The (0001) surface plane of AlSe (space group R-3m) was studied in r²SCAN+rVV10, where its semilocal electron affinity equals 4.06 eV and its semilocal ionisation energy equals 5.40 eV.
Ruddlesden–Popper BaLa2In2O7 was studied in DFT-r2SCAN, where its bulk modulus equals 135 GPa.
Ba(SCN)Cl (space group P2_1/m) was studied in HSEsol, where its formation energy equals -1.21 eV per atom.
Na2Y(CO3)F3 (space group Pbca) was studied in r²SCAN+rVV10, where its density equals 3.54 g/cm³, its energy above competing phases equals -2 meV/atom and its cohesive energy equals 5.54 eV/atom.